Computed values

AsTe3 (space group P321) | DFT-HSE06 | computed minimum direct energy gap: 1.94 eV | computed band gap with SOC: 1.41 eV
BaPbS4 (space group I4) | r2SCANh | computed minimum direct energy gap: 2.42 eV | density: 5.03 g/cc | formation energy ΔEcp relative to the most competing phases: 51 meV/atom